DFT results

| formula | symmetry | functional | result |
|---|---|---|---|
| trigonal LiGeSbTe3 | P3m1 | r2SCAN+rVV10 | n(Te 5s) per atom summed over filled states 1.8; occupied Te 5s band center relative to the valence band maximum -11.18 eV; n(Te 5p) per atom summed over filled states 4.4; occupied Te 5p band center relative to the valence band maximum -2.65 eV |
| YGa2Al2 | I4/mmm | r²SCAN | n(Y 4d) per atom summed over filled states 2.1; centroid of the occupied Y 4d PDOS (E_F = 0) -2.54 eV; n(Ga 4s) per atom summed over filled states 1.0; centroid of the occupied Ga 4s PDOS (E_F = 0) -7.35 eV; n(Ga 4p) per atom summed over filled states 2.4; centroid of the occupied Ga 4p PDOS (E_F = 0) -3.75 eV |
| C13H15NO2 | P-1 | r2SCAN+rVV10 | n(C 2p) per atom summed over filled states 2.8; occupied C 2p band center relative to the valence band maximum -5.05 eV; n(H 1s) per atom summed over filled states 0.7; occupied H 1s band center relative to the valence band maximum -5.64 eV; n(O 2p) per atom summed over filled states 4.3; occupied O 2p band center relative to the valence band maximum -4.86 eV |
| monoclinic Tl5FrI6 | C2/m | r2SCAN+rVV10 | n(Tl 6s) per atom summed over filled states 2.0; occupied Tl 6s band center relative to the valence band maximum -4.04 eV; n(Tl 6p) per atom summed over filled states 0.9; n(I 5p) per atom summed over filled states 5.3; occupied I 5p band center relative to the valence band maximum -1.39 eV |
| tetragonal CoMnCaGe2 | I-4m2 | r²SCAN | n(Mn 3d) per atom summed over filled states 5.7; centroid of the occupied Mn 3d PDOS (E_F = 0) -2.98 eV; n(Co 3d) per atom summed over filled states 7.9; centroid of the occupied Co 3d PDOS (E_F = 0) -1.88 eV; n(Ge 4s) per atom summed over filled states 1.5; centroid of the occupied Ge 4s PDOS (E_F = 0) -9.08 eV |
| hexagonal Co3W | P-6m2 | r²SCAN | n(W 5d) per atom summed over filled states 5.1; centroid of the occupied W 5d PDOS (E_F = 0) -3.22 eV; n(Co 3d) per atom summed over filled states 7.8; centroid of the occupied Co 3d PDOS (E_F = 0) -2.52 eV |
| tetragonal InRh5Mg4 | P4/mmm | r²SCAN | n(Rh 4d) per atom summed over filled states 8.8; centroid of the occupied Rh 4d PDOS (E_F = 0) -1.80 eV; n(In 5s) per atom summed over filled states 1.0; centroid of the occupied In 5s PDOS (E_F = 0) -6.39 eV; n(In 5p) per atom summed over filled states 2.1; centroid of the occupied In 5p PDOS (E_F = 0) -3.63 eV |
| rhombohedral Cs2CaSe2O6 | R-3m | r²SCAN | n(Cs 5p) per atom summed over filled states 6.0; occupied Cs 5p band center relative to the valence band maximum -6.71 eV; n(Se 4p) per atom summed over filled states 2.2; occupied Se 4p band center relative to the valence band maximum -4.49 eV; n(O 2p) per atom summed over filled states 5.0; occupied O 2p band center relative to the valence band maximum -2.16 eV |
| trigonal NpSrCsBr6 | P-31c | r2SCAN+U | n(Cs 5p) per atom summed over filled states 6.0; occupied Cs 5p band center relative to the valence band maximum -7.72 eV; n(Np 6d) per atom summed over filled states 1.7; n(Np 5f) per atom summed over filled states 4.2; occupied Np 5f band center relative to the valence band maximum -0.30 eV; n(Br 4p) per atom summed over filled states 5.6 |
| C12H7Cl3 | P-1 | r2SCAN+rVV10 | n(C 2p) per atom summed over filled states 3.0; n(H 1s) per atom summed over filled states 0.7; occupied H 1s band center relative to the valence band maximum -5.79 eV; n(Cl 3p) per atom summed over filled states 5.1; occupied Cl 3p band center relative to the valence band maximum -3.59 eV |
| tetragonal Cd2SbBr | I-42d | r2SCAN+rVV10 | n(Br 4p) per atom summed over filled states 5.7; occupied Br 4p band center relative to the valence band maximum -3.53 eV |
| monoclinic C4H8Cl3NO | Cc | r2SCAN+rVV10 | n(C 2p) per atom summed over filled states 2.7; occupied C 2p band center relative to the valence band maximum -5.26 eV; n(H 1s) per atom summed over filled states 0.7; occupied H 1s band center relative to the valence band maximum -5.07 eV; n(O 2p) per atom summed over filled states 4.7; occupied O 2p band center relative to the valence band maximum -2.65 eV |
| tetragonal TlCs3F6 | I4/mmm | r²SCAN | n(Cs 5p) per atom summed over filled states 5.9; occupied Cs 5p band center relative to the valence band maximum -5.84 eV; n(Tl 6s) per atom summed over filled states 0.6; occupied Tl 6s band center relative to the valence band maximum -4.53 eV; n(Tl 6p) per atom summed over filled states 0.5; occupied Tl 6p band center relative to the valence band maximum -2.49 eV |
| hexagonal Sn3Ba | P63/mmc | r²SCAN | n(Ba 5p) per atom summed over filled states 6.0; centroid of the occupied Ba 5p PDOS (E_F = 0) -14.19 eV; n(Sn 5s) per atom summed over filled states 1.6; centroid of the occupied Sn 5s PDOS (E_F = 0) -6.91 eV; n(Sn 5p) per atom summed over filled states 2.8; centroid of the occupied Sn 5p PDOS (E_F = 0) -2.79 eV |
| monoclinic Al3Au2Sr2 | C2/m | r²SCAN | n(Au 5d) per atom summed over filled states 9.6; centroid of the occupied Au 5d PDOS (E_F = 0) -5.61 eV; n(Al 3p) per atom summed over filled states 2.7; centroid of the occupied Al 3p PDOS (E_F = 0) -2.98 eV |
| CaFeCmO4 | Cmc21 | r2SCAN+U | n(O 2p) per atom summed over filled states 5.1; occupied O 2p band center relative to the valence band maximum -2.72 eV |